scalar-relativistic r2SCAN run on single gas-phase pair of neutral Mn and Ta atoms, lowest electronic state found finished: energy of the next electron configuration found above the lowest at 0.3 Å separation = 0.50 eV, energy of the next electron configuration found above the lowest at 0.4 Å separation = 0.19 eV, energy of the next electron configuration found above the lowest at 0.45 Å separation = 0.13 eV, energy of the next electron configuration found above the lowest at 0.5 Å separation = 0.02 eV, energy of the next electron configuration found above the lowest at 0.6 Å separation = 0.17 eV, energy of the next electron configuration found above the lowest at 0.7 Å separation = 0.06 eV
harmonic transition-state theory on rev-vdW-DF2 run on dissociation of Al(CH3CH(CH2)CH3)2(Cp)* into Al(CH3CH(CH2)CH3)(Cp)* and CH3CH(CH2)CH3* on Al/Sc-terminated Al3Sc(111) (remark: this method missed its lab check on barriers) finished: base-10 logarithm of the forward reaction rate constant in s⁻¹ at 200 °C = 6.8, base-10 logarithm of the forward reaction rate constant in s⁻¹ at 300 °C = 7.8, base-10 logarithm of the forward reaction rate constant in s⁻¹ at 400 °C = 8.5, log10(k_rev/s⁻¹) at 300 °C, per site at unit coverages = 5.7, base-10 logarithm of the reactive sticking coefficient at 300 °C = 0.0
B3LYP-D4/C-PCM with no outer waters run on [Cu(C3H2O4)(H2O)2]⁻(aq), T-shaped, singlet, ligand bound by 1 carboxyl O; ligand, in any protonation state: malonate finished: highest harmonic frequency = 3817 1/cm
ωB97M-V//PBE0-D3(BJ) run on gas-phase reaction ZnH(OiPr) → ZnH2 + Me2CO (remark: not checked against measurements) finished: 298 K reaction enthalpy = 89.0 kJ mol⁻¹, Gibbs free energy of reaction at 298 K and 1 bar = 45 kJ mol⁻¹, Gibbs free energy of reaction at 500 K and 1 bar = 15 kJ mol⁻¹, Gibbs free energy of reaction at 700 K and 1 bar = -15 kJ mol⁻¹
rev-vdW-DF2 run on the reaction Cu(dmap)* → Cu* + dmap* on Al-terminated θ-CuAl2(001), dmap: 1-dimethylamino-2-propoxide (remark: this method missed its lab check; the saddle has no imaginary mode on a rigid slab; the surface itself rearranges) finished: activation barrier relative to the adsorbed reactant = 0.44 eV
DFT (PBEsol) run on zirconium disilicide (space group No. 63), Si lattice sites left vacant at random, 2.9 per 100 lattice sites, or 4% of the Si sites finished: crystal density = 4.94 g/cc, (V − V_perfect)/V_perfect at equal number of lattice sites (uncertainty ≥ 0.5 pp) = -0.5 %
r2SCAN+rVV10 run on a free-standing (101) film of 5 cation layers cut from tetragonal (P42/nmc) HfO2, indexed on a 3.6 × 3.6 × 5.2 Å cell, with 2 × (O replaced by NH) on each face per 45 Å² cell (remark: not checked against measurements; it may have no barrier to the lower form; only metastable) finished: diagonal component of the surface stress tensor along the 7.13 Å cell edge (tension positive) = 5.84 N/m, surface stress perpendicular to the 7.13 Å cell edge (tensile positive) = 5.38 N/m, magnitude of the surface shear stress along the 7.13 Å cell edge = 0.01 N/m
ωB97M-V/SMD//B3LYP-D4 with no outer waters run on aqueous [B(C2O4)(OH)(H2O)], tetrahedral, singlet, ligand bound by 2 carboxyl O; ligand, in any protonation state: oxalate finished: ε_HOMO = -10.687 eV, orbital energy of the possibly diffuse LUMO = 0.420 eV, ΔG_solv (implicit solvent) = -142.0 kJ mol⁻¹, electric dipole moment = 12.67 D
r2SCAN+rVV10 run on freestanding ZrO2 membrane with (-111) faces and 5 cation layers, derived from the monoclinic P21/c polymorph, with 4 × (O added as a peroxide) on each face per 44 Å² cell (remark: not checked against measurements) finished: mean cation q_Bader (cation layer 1 from the surface, two-face average) = 2.63 e, mean cation q_Bader (cation layer 2 from the surface, two-face average) = 2.67 e, mean cation q_Bader (cation layer 3 from the surface, two-face average) = 2.68 e
rev-vdW-DF2 run on loss of one O atom from adsorbed HCHO to the Rh(111) surface, leaving CH2* and O* finished: carbon-oxygen distance in the activated complex (bond being broken) = 2.04 Å, ν_imag of the transition state (magnitude, slab frozen) = 441 1/cm, Bader charge on the adsorbate in the transition state (net) = -0.66 e, zero-point energy contribution to the forward activation barrier = -0.08 eV
PBEsol on HSE06 geometries run on HfO2 on Si(110) with an interfacial SiO2 layer, model's 72 Si atoms bonded to four Si in the Si in a stack (remark: atoms' shifts narrowly missed their lab check; one small model of the interface; the frozen core made Si's shifts 12% too large in test molecules) finished: site-averaged Si 2p XPS binding energy shift from the mean peak position inside the Si (initial-state approximation) = -0.02 eV, initial-state Si 2p XPS shift (minimum, referenced to the average peak position inside the Si) = -0.27 eV, maximum initial-state Si 2p core-level shift relative to the mean line inside the Si = 0.24 eV
PBEsol ΔSCF on r2SCAN+rVV10 geometries run on bare Ge(100), with buckled dimers (p(2×2)), S atom (bonded to H and C, and to Ge of the surface) of intact adsorbed EtSH, coverage 0.78 per nm² (remark: not checked against measurements; less sure, as electrons probably drifted into a level that the hole pulls down) finished: S 2p3/2 CLS (ref. S bonded to H and C in EtSH gas) = -0.46 eV
DFT (r2SCAN) run on amorphous indium gallium zinc oxide with an atomic ratio of In:Ga:Zn = 3:1:2, In atom (neighbours O at 2.07, 2.13, 2.17, 2.17, 2.46 and 2.61 Å; nearest metal In at 3.27 Å; 4.53 Å from the defect) at interstitial H (charge 0; as H on metal; nearest metals Zn at 1.7 Å, Zn at 1.8 Å, Zn at 3.0 Å, In at 3.6 Å and In at 3.7 Å) (remark: a learned potential made the glass; the structure isn't a minimum in HSE06; this method's Ga and In couplings were 30 to 70% too small in two measured radicals; the isotropic part lacks core polarization; this form is never the stable one in HSE06) finished: isotropic hyperfine constant A_iso of ¹¹⁵In = -51.6 MHz, principal ¹¹⁵In hyperfine coupling constant of least magnitude = -50.1 MHz, intermediate-magnitude principal value of the ¹¹⁵In hyperfine tensor = -51.7 MHz, largest-magnitude principal value of the ¹¹⁵In hyperfine tensor = -52.8 MHz
r2SCAN-D4//PBE0-D3(BJ) run on gas-phase reaction Ge(OiPr)2 → Ge(OH)(OiPr) + propene (remark: not checked against measurements) finished: ΔH^‡(298 K), single step = 230.6 kJ mol⁻¹
harmonic transition-state theory on rev-vdW-DF2 run on the reaction SiHN(CH3)2* → SiN(CH3)2* + H* on Si/Ti-terminated C54-TiSi2(131) (axes a < b < c) (remark: this method missed its lab check on barriers) finished: base-10 logarithm of the forward reaction rate constant in s⁻¹ at 200 °C = 8.9, base-10 logarithm of the forward reaction rate constant in s⁻¹ at 300 °C = 9.8, base-10 logarithm of the forward reaction rate constant in s⁻¹ at 400 °C = 10.4, log10(k_rev/s⁻¹) at 300 °C, per site at unit coverages = 9.1
RPBE//rev-vdW-DF2 run on reaction CoCp(CO)2(g) + 1/2 H2(g) → Co(s) + CpH(g) + 2 CO(g) (remark: this method missed its lab check, putting depositions too far uphill) finished: ΔE_rxn (electronic) = 1.48 eV, reaction free energy ΔG(T = 200 °C, p_i = 1 bar for each gas) = 0.33 eV, reaction free energy ΔG(T = 300 °C, p_i = 1 bar for each gas) = 0.10 eV, reaction free energy ΔG(T = 400 °C, p_i = 1 bar for each gas) = -0.13 eV